Task: estimate the DD-RSH-CAM result for a substitutional niobium impurity at the tungsten site in tungstenite (WS2) (space group #194).
Answer: distance from the Nb atom to its nearest neighbour, S (charge 0) 2.42 Å, displacement of the Nb atom from the lattice site (charge 0) 0.01 Å, distance from the Nb atom to its nearest neighbour, S (charge -1) 2.43 Å and displacement of the Nb atom from the lattice site (charge -1) 0.02 Å

Task: estimate the HSE06 result for Nb on the Mo sublattice in 2D Janus MoSSe (2H, free-standing monolayer) (remark: such sites, shapes and spins missed their lab check).
Answer: distance from the Nb atom to its nearest neighbour, S (charge -1) 2.44 Å and Bader charge of the Nb atom (charge -1) 1.61 e